{"compound": "hcp Cu", "space_group": "P63/mmc", "system": "neutral B interstitial, 36-atom cell, from the pure elements", "method": "GGA-PBEsol", "remark": "doubtful", "formation enthalpy [eV]": 1.68}
{"compound": "HfZrSi₂O₈", "space_group": "I4̄m2", "system": "neutral Hᵢ, 36-atom cell, chemical potentials of the pure elements", "method": "PET-OMat-S (machine-learned potential)", "formation enthalpy [eV]": 0.89}